Computed values

Compound & Case & Theory & Remark & Result \\
\hline
amorphous SiO2 with 4.1 OH per nm² & reaction Ru(chd)(CO)3 → Ru(chd)(CO)2* + CO (Ru(chd)(CO)3 = tricarbonyl(1,3-cyclohexadiene)ruthenium) at a full inhibitor layer of acetic acid (bound by AcOH + OH* → C2H3O2* + H2O; 3.4 per nm²), 1.45 nm² cell & optB88-vdW//r²SCAN+rVV10 & not checked against measurements; one patch of a glass that a learned potential made; the slab has a lower form & transition-state energy (relative to the separated reactants) 0.62 eV; activation barrier (from the adsorbed state) 1.56 eV; shift of the transition-state energy by the inhibitor (inhibited less uninhibited surface, each at its best site) 0.03 eV; reaction energy (from the separated reactants to the adsorbed products) 0.41 eV; reaction energy (from the separated reactants to the separated products) 0.78 eV \\
amorphous HfO$_2$ with 6.7 OH/nm² & reaction [CH3O3S]* + Hf(NMe2)4 → NMe2* + [CH3O3S]Hf(NMe2)3* (Hf(NMe2)4 = tetrakis(dimethylamido)hafnium) at a full inhibitor layer of methanesulfonic acid (bound by MeSO3H + OH* → CH3SO3* + H2O; 4.2 per nm²), 1.19 nm² of surface per supercell & ωB97M-V//r²SCAN+rVV10 & not checked against measurements; from a constrained structure, not a true saddle; one patch of a glass that a learned potential made; the constraint may raise the top & transition-state energy (relative to the separated reactants) 0.81 eV; activation barrier (from the adsorbed state) 1.86 eV \\